DFT results

| formula | case | method | remark | axial ⁹¹Zr hyperfine coupling b (A∥ = a + 2b) [MHz] |
|---|---|---|---|---|
| monoclinic ZrO2 | Ga-for-Zr substitution neighboring a Si-for-Zr substitution (Ga_Zr–Si_Zr), charge 0, spin 1/2, about C1 symmetry, nucleus: Zr with 7 O at 2.04 to 2.36 Å, 2.16 Å from the atom with the most spin | HSE06 hybrid DFT | a lower, rearranged state exists; the isotropic part lacks core polarization | -0.47 |